Within DFT-LDA, an atomically thin sheet of BiSb3Te6 is found to have an electron affinity χ of 4.51 eV.
Within PBE0@PBE, a sheet of InGaSSe (+1% biaxial strain in its plane) (remark: doubtful) is found to have an electron affinity χ of 3.84 eV.
Within hybrid DFT (HSE06), an atomically thin sheet of lead(II) oxide (in the SnO lattice) is found to have an electron affinity χ of 1.56 eV.
Within HSE06@PBE, an atomically thin sheet of lead selenide is found to have an electron affinity χ of 3.10 eV.
Within DFT (PBEsol), an atomically thin sheet of WSeTe (-0.5% uniaxial strain along the shortest lattice vector) is found to have an electron affinity χ of 3.44 eV.
A sheet of Cu2WS2Se2 (+0.8% biaxial strain in its plane) was studied in DFT-LDA (remark: doubtful), where its electron affinity χ equals 4.45 eV.
Within HSEsol, an atomically thin sheet of ZrSnSe4 (remark: doubtful: the step to a band edge, which was taken from another method's bands, may not hold here) is found to have an electron affinity χ of 6.29 eV.
An atomically thin sheet of MnTiCl6 was studied in HSEsol, where its electron affinity χ equals 5.31 eV.
An atomically thin sheet of Zn3NiBr8 was studied in DFT-LDA, where its electron affinity χ equals 5.82 eV.
An atomically thin sheet of In4Se3S was studied in DFT (PBE) (remark: doubtful), where its electron affinity χ equals 4.49 eV.
Within DFT (PBE), an atomically thin sheet of In6TeS2Se3 (remark: doubtful) is found to have an electron affinity χ of 4.39 eV.
An atomically thin sheet of Ti2S3Se (-1% uniaxial strain along the shortest lattice vector) was studied in DFT-LDA, where its electron affinity χ equals 6.07 eV.
An atomically thin sheet of GeBi2Te4 was studied in DFT (PBEsol) (remark: doubtful), where its electron affinity χ equals 4.43 eV.
An atomically thin sheet of zirconium nitride chloride was studied in DFT-LDA, where its electron affinity χ equals 5.05 eV.
A sheet of BiSb3Se3Te3 (+1.2% biaxial strain in its plane) was studied in DFT (PBE) (remark: doubtful), where its electron affinity χ equals 4.47 eV.
Within DFT (PBE), a sheet of WMo3S8 (+3% uniaxial strain along a shortest lattice vector) is found to have an electron affinity χ of 4.39 eV.